Within r2SCAN+rVV10, Mo0.25W0.75S2 on MoTe2 is found to have an interlayer binding energy of 17.46 meV/Å², a vdW gap width of 3.661 Å and an interfacial dipole of 0.077 eV. PtS2 on MoSeTe was studied in r2SCAN+rVV10, where its interlayer binding energy equals 16.04 meV/Å², its vdW gap width equals 3.637 Å and its interfacial dipole equals 0.174 eV. Mo0.75W0.25S2 on HfSSe was studied in r2SCAN+rVV10, where its interlayer binding energy equals 15.91 meV/Å², its vdW gap width equals 3.394 Å and its interfacial dipole equals -0.014 eV. Within r2SCAN+rVV10, MoSi2N4 on PtSe2 is found to have an interlayer binding energy of 16.68 meV/Å², a vdW gap width of 3.438 Å and an interfacial dipole of -0.154 eV.